Calculated properties

slab model of the orthorhombic Pca21 Hf0.5Zr0.5O2 (101) surface (free-standing, 8 cation layers), polar axis c, Hf and Zr in alternate planes, with 1 × (O replaced by N on the positive face and H⁺ added on the negative face) per 37 Å² cell by PBEsol on r2SCAN+rVV10 geometries (remark: not checked against measurements; the bare film is only metastable) -> energy change from the bare film (per pair of charges put on the faces, taking up NH3 and giving off H2O, negative if favorable) 0.158 eV
a free-standing (110) film of 8 cation layers cut from tetragonal (P42/nmc) ZrO2, indexed on a 3.6 × 3.6 × 5.2 Å cell, with 2 × (O replaced by 2 F) on each face per 26 Å² cell by PBEsol on r2SCAN+rVV10 geometries (remark: not checked against measurements; the bare film is only metastable; it may have no barrier to the lower form; only metastable) -> energy change from the bare film (per O replaced by 2 F, taking up HF and giving off H2O, negative if favorable) -2.465 eV